Simulation summary

crystal & symmetry & case & theory & result \\
\hline
PbHf$_2$O$_6$ & P4$_2$/mnm, tetragonal & partner: Ag(001) & r2SCAN+rVV10 & W$_{ad}$ on Ag(001) (r²SCAN+rVV10) 1.66 J/m² \\
ZrS2 on WSeS & - & - & r2SCAN+rVV10 with HSE06 band edges & conduction band lineup (ZrS$_2$ measured from WSeS) -0.984 eV \\